Calculated properties

| formula | space group | method | remark | bulk modulus [GPa] |
|---|---|---|---|---|
| La6GeBi2 | Amm2 | SevenNet-0 (machine-learned potential) | doubtful | 46 |